Calculated properties

the aqueous cleavage of the Si-Si bond of Si(OH)3-SiH(SiH3)2 (a cluster model of silicon) by water, 3 further explicit waters, in pure water, associative path | B3LYP-D4/C-PCM (remark: this method missed its lab check) | Gibbs free energy rise ΔG (25 °C, between the two barrier-defining points of ωB97M-V): 97.9 kJ/mol
aqueous oxidation of the Si-Si bond of SiH3-SiH3 (a cluster model of silicon) by H2O2 with HCl, 3 further explicit waters, etchant at 1 mol/L, its parts already together, multistep oxidation | B3LYP-D4/C-PCM (remark: this method missed its lab check; the vibrations don't confirm a saddle) | Gibbs free energy rise ΔG (25 °C, between the two barrier-defining points of ωB97M-V): 138.2 kJ/mol